{"compound": "η-Hf3N2 (11-20)", "system": "t_film = 6.4 Å", "method": "GGA-PBE", "surface energy [J/m2]": 2.43}
{"compound": "ordered MnSi0.5Ge0.5 (100)", "space_group": "P2_1", "system": "t_film = 9.3 Å", "method": "GGA-PBE", "surface energy [J/m2]": 1.46}
{"compound": "AuAlAsBr", "space_group": "Cc", "system": "(010) surface, 18.2 Å film", "method": "r²SCAN+D4", "remark": "doubtful: it includes the strain energy of another functional's geometry", "surface energy [J/m2]": 0.42}
{"compound": "Ru3Ga (100)", "space_group": "I4/mmm", "system": "t_film = 7.4 Å", "method": "rev-vdW-DF2", "remark": "doubtful: it includes the strain energy of another functional's geometry", "surface energy [J/m2]": 2.66}
{"compound": "rock-salt LaTe (110)", "space_group": "Fm-3m", "system": "t_film = 9.0 Å", "method": "r²SCAN", "surface energy [J/m2]": 0.77}
{"compound": "YCu2Ge2", "space_group": "I4/mmm", "system": "(100) surface, 8.0 Å film", "method": "GGA-PBE", "remark": "doubtful: it includes the strain energy of another functional's geometry", "surface energy [J/m2]": 1.35}
{"compound": "Ruddlesden-Popper Ba2PbO4", "space_group": "I4/mmm", "system": "(001) surface, 6.7 Å film", "method": "MACE-MPA-0 (machine-learned potential)", "surface energy [J/m2]": 0.59}
{"compound": "MgGeN2 (11-20)", "space_group": "P3m1", "system": "t_film = 6.5 Å", "method": "PBE+D3", "remark": "doubtful: it includes the strain energy of another functional's geometry", "surface energy [J/m2]": 1.41}
{"compound": "SrCu2Ga", "space_group": "R-3m", "system": "(11-20) surface, 4.2 Å film", "method": "PET-MAD-S 1.6 (machine-learned potential)", "surface energy [J/m2]": 1.02}
{"compound": "Mg2ZnO3", "space_group": "C2/m", "system": "(100) surface, 19.2 Å film", "method": "PBE+D3(BJ)", "remark": "doubtful: it includes the strain energy of another functional's geometry", "surface energy [J/m2]": 1.32}
{"compound": "α-Fe (001)", "system": "t_film = 12.9 Å", "measured": "Fe (Im-3m): mean surface energy = 2.17 J/m²", "method": "PET-OMat-S (machine-learned potential)", "surface energy [J/m2]": 2.67}
{"compound": "PtNi2 (100)", "space_group": "I4/mmm", "system": "t_film = 6.6 Å", "method": "PET-OMat-S (machine-learned potential)", "remark": "doubtful: the cell's symmetry or starting geometry may have kept it from a lower structure", "surface energy [J/m2]": 2.21}
{"compound": "Pb2SSe", "space_group": "R-3m", "system": "(11-20) surface, 6.5 Å film", "method": "SevenNet-0 (machine-learned potential)", "surface energy [J/m2]": 0.45}
{"compound": "ordered PdGe0.5Si0.5 (100)", "space_group": "Pmn2_1", "system": "t_film = 5.2 Å", "method": "GGA-PBE", "surface energy [J/m2]": 1.09}
{"compound": "TiAl2 (001)", "space_group": "Cmcm", "system": "t_film = 7.5 Å", "method": "r²SCAN", "remark": "doubtful: it includes the strain energy of another functional's geometry", "surface energy [J/m2]": 1.83}
{"compound": "AgBiO2 (010)", "space_group": "C2/m", "system": "t_film = 8.8 Å", "method": "PBE+D3(BJ)", "remark": "doubtful: it includes the strain energy of another functional's geometry", "surface energy [J/m2]": 0.53}
{"compound": "monoclinic GaAlO3", "space_group": "C2/m", "system": "(001) surface, 16.5 Å film", "method": "LDA", "surface energy [J/m2]": 2.40}
{"compound": "Ni3CuSn2 (11-20)", "space_group": "P-6m2", "system": "t_film = 8.6 Å", "method": "SevenNet-0 (machine-learned potential)", "surface energy [J/m2]": 0.48}
{"compound": "Au2Cu5 (100)", "space_group": "C2/m", "system": "t_film = 8.7 Å", "method": "EAM (force field)", "surface energy [J/m2]": 1.69}
{"compound": "In2O3", "space_group": "C2/m", "system": "(110) surface, 9.5 Å film", "method": "rev-vdW-DF2", "remark": "doubtful: it includes the strain energy of another functional's geometry", "surface energy [J/m2]": 1.44}
{"compound": "IrMoO5", "space_group": "Amm2", "system": "(010) surface, 5.9 Å film", "method": "r²SCAN", "remark": "doubtful: it includes the strain energy of another functional's geometry", "surface energy [J/m2]": 0.95}
{"compound": "TiMo3N2 (010)", "space_group": "Imm2", "system": "t_film = 4.2 Å", "method": "r²SCAN", "remark": "doubtful: it includes the strain energy of another functional's geometry", "surface energy [J/m2]": 1.92}
{"compound": "B20 PtAl (001)", "system": "t_film = 7.4 Å", "method": "MEAM (force field)", "surface energy [J/m2]": 1.26}
{"compound": "wurtzite AlN (11-20)", "system": "t_film = 6.3 Å", "method": "GGA-PBEsol", "remark": "doubtful: it includes the strain energy of another functional's geometry", "surface energy [J/m2]": 2.35}
{"compound": "CdHgBe2S4 (11-20)", "space_group": "P3m1", "system": "t_film = 7.5 Å", "method": "GGA-PBEsol", "surface energy [J/m2]": 0.15}
{"compound": "bcc Mo (110)", "system": "t_film = 11.1 Å", "measured": "Mo (Im-3m): mean surface energy = 1.96 J/m² (at melting point)", "method": "PET-OMat-S (machine-learned potential)", "surface energy [J/m2]": 2.78}
{"compound": "NbMo2 (0001)", "space_group": "P-3m1", "system": "t_film = 11.2 Å", "method": "GGA-PBE", "surface energy [J/m2]": 3.08}
{"compound": "NaSrP (10-10)", "space_group": "P-62m", "system": "t_film = 6.7 Å", "method": "SevenNet-0 (machine-learned potential)", "surface energy [J/m2]": 0.58}
{"compound": "RuNiAl2", "space_group": "P4/mmm", "system": "(110) surface, 8.4 Å film", "method": "MACE-MPA-0 (machine-learned potential)", "surface energy [J/m2]": 1.95}
{"compound": "ordered CoGe0.5Si0.5 (100)", "space_group": "P2_1", "system": "t_film = 8.9 Å", "method": "CHGNet 0.3.0 (machine-learned potential)", "surface energy [J/m2]": 0.74}
{"compound": "In2GaP3 (11-20)", "space_group": "P3m1", "system": "t_film = 4.1 Å", "method": "GGA-PBEsol", "surface energy [J/m2]": 0.57}
{"compound": "B1 NaH (001)", "system": "t_film = 7.2 Å", "method": "GGA-PBE", "surface energy [J/m2]": 0.20}